Calculated properties

gaseous Co(CO)(NCMe), name: (acetonitrile)(carbonyl)cobalt; ωB97M-V//ωB97X-D3(BJ) (remark: not checked against measurements; a ground state's spin is unsure; spin-contaminated); adiabatic electron affinity (the anion is rearranged): 0.51 eV
amorphous InZnO_x (In/Zn = 1/5), O atom (of those within 4 Å) whose 1s level changes most at an O vacancy holding one H (charge -1; with two electrons trapped on metals); r²SCAN ΔSCF (remark: not checked against measurements; a learned potential made the glass; most sites may ionize in a larger cell; some sites include a lasting rearrangement of the glass; most sites are probably less stable than at charge +1); scatter (1σ) of the core-level O 1s binding-energy shift (over 19 sites): 0.30 eV